Calculated properties

[r2SCAN+rVV10] a 4-atom Ir cluster on bare monoclinic HfO2(-111), lowest form found, unreacted with the surface (remark: this method missed its lab check; rests on an intact structure that is metastable against reacting with the surface): per-atom dissociation energy of the supported cluster into isolated adatoms = 1.92 eV, adatom detachment energy (one atom, final state an isolated adatom) = 2.58 eV, energy cost of dividing into two surface-bound clusters with 2 and 2 atoms = 2.79 eV
[r2SCAN-D4/SMD//B3LYP-D4] H3PO4-mediated Ge–O bond scission in the GeO2 model cluster Ge(OH)3-OGeH3 in water, 3 extra explicit H2O, [etchant] = 1 M, associative pathway (remark: this method missed its lab check): G_rel of the product complex (25 °C, reference: infinitely separated reactants) = 10.2 kJ mol⁻¹
[r2SCAN + spin-orbit coupling + Boltzmann transport with a constant relaxation time] NiAs-type ScTe (P63/mmc), r2SCAN-optimized geometry (remark: the same calculation in r2SCAN missed its lab check on Hall coefficients for a constant mean free path; without dispersion, so weakly bound layers or chains may lie too far apart; so anisotropic that a polycrystal's value can lie far from the mean): ordinary Hall coefficient for B ∥ a and ωcτ ≪ 1 at 295 K (RH < 0 for electrons) = -1.53 ×10⁻¹⁰ m³/C, normal Hall coefficient at 295 K in a weak magnetic field parallel to c (negative for n-type conduction) = 8.91 ×10⁻¹⁰ m³/C, ordinary Hall coefficient R0 in the weak-field limit at 295 K, averaged over directions (negative for electron-like carriers) = 1.95 ×10⁻¹⁰ m³/C
[r2SCAN+rVV10] gaseous trifluoroiodomethane (CF3I), F atom (bonded to C; one of 3 alike), isolated-molecule calculation: F-C bond distance = 1.33 Å
[HSE06 on r2SCAN geometries] a-In–Ga–Zn–O with cation ratio In:Ga:Zn = 1:3:2, In atom (bonded to 6 O; 3.53 Å from the defect) at an O vacancy holding one H (charge -1; as H on metal; the missing O was bonded to 1 In and 2 Ga; nearest metals Ga at 1.5 Å, Ga at 1.7 Å, In at 2.7 Å, Zn at 3.1 Å and In at 3.5 Å) (remark: such values missed their lab check, which had only other elements; a learned potential made the glass; metals trap two of the electrons, and in HSE06 such forms are almost never as stable as charge +1): ¹¹⁵In NMR quadrupolar coupling parameter C_Q = 104 MHz
[LAK on r2SCAN geometries] amorphous InGaZnO4 (cooled at 3 K/ps), O atom (bonded to 2 In and 1 Ga; 3.13 Å from the defect) at an O vacancy holding one H (charge -1; as H on metal; the missing O was bonded to 2 In and 1 Ga; nearest metals Ga at 1.5 Å, In at 1.8 Å, In at 2.3 Å, Zn at 3.1 Å and Zn at 3.2 Å) (remark: such values missed their lab check; a learned potential made the glass; it may ionize in a larger cell; metals trap two of the electrons, and in HSE06 such forms are almost never as stable as charge +1): ¹⁷O quadrupolar coupling constant C_Q = 4.28 MHz
[DD-PBE0 + transition-state theory with r2SCAN prefactors] O-vacancy defect in a-In-Ga-Zn-O of metal composition In:Ga:Zn = 1:2:1 (atomic), S7 (171-atom structural model) (remark: a learned potential made the glass; not checked against measurements): Ea(D) of the defect (q = +2, 100–400 °C) = 1.84 eV, log D0 (base 10, D0 in cm²/s) from the Arrhenius relation D = D0 exp(-Ea/kT), q = +2, 100 to 400 °C = -1.4
[r2SCAN on r2SCAN+rVV10 geometries] hydrogenated amorphous silicon carbonitride (SiCN:H) with 39% H (modelled as Si36N22C28H54), one N2 molecule, at one cell's bottleneck, in a ring of 12 Si, 5 C and 7 N atoms, centred 1.42 Å from the nearest atom of the undisturbed glass, closest contact N to H 2.06 Å (remark: not checked against measurements; the glass is a bond-switching model): permeation energy barrier ΔE_perm (top of the easiest pathway through the glass, with the free gas as zero) = 1.69 eV, migration energy Em (deepest site to the peak of the lowest-barrier path across the glass) = 1.77 eV
[RPBE ΔSCF on r2SCAN+rVV10 geometries] 0.25 ML O(fcc)/Ir(111)-(2×2), Ru atom (in C14H17Ru; bonded to 10 C) of the adsorbed product of the step Ru(EtCp)2 → C14H17Ru* + H* (Ru(EtCp)2 dissociates at a C-H bond of an ethyl's CH3), at a coverage of 0.98/nm² (remark: not checked against measurements; the product may have lower forms; less sure for a transition metal in a compound): core-level Ru 3d5/2 binding-energy shift (relative to Ru bonded to 10 C in gaseous Ru(EtCp)2, after adding the adsorbate-free surface's work function) = -0.03 eV
[PBE0-D3(BJ)//ωB97X-D3(BJ)] gas-phase electron–MnO2F collision process yielding the MnO2⁺ fragment ion, a neutral F atom and 2 free electrons (remark: not checked against measurements; the double hybrid and the other functionals disagree; a ground state's spin is unsure): minimum energy thermochemically required for the reaction at 0 K = 14.51 eV
[ωB97X-D3(BJ)] gas-phase insertion reaction of SiH2 with CuI giving Cu(SiH2I): r(Cu···I) in the product (cleaved bond) = 3.80 Å, residual Cu···I Mayer bond order in the product after cleavage of that bond = 0.04, product Cu-Si bond length (bond formed by the reaction) = 2.24 Å, Mayer bond order of the new Cu-Si bond in the product = 1.06, product Si-I bond length (bond formed by the reaction) = 2.46 Å, Mayer bond order of the new Si-I bond in the product = 1.07
[LAK on r2SCAN geometries] amorphous gallium-zinc oxide (1:2 Ga:Zn), H atom (neighbours Zn at 1.64 Å (which has 3 O), Zn at 1.70 Å (4 O); nearest O at 2.65 and 2.77 Å) at interstitial H (charge -1; as H on metal; nearest metals Zn at 1.6 Å, Zn at 1.7 Å, Zn at 2.9 Å, Ga at 3.0 Å and Zn at 3.2 Å) (remark: such values missed their lab check, which had only other elements; a learned potential made the glass; usually not the lowest form at this charge): nuclear quadrupole coupling constant C_Q of ²H = 0.064 MHz, ηQ = 0.31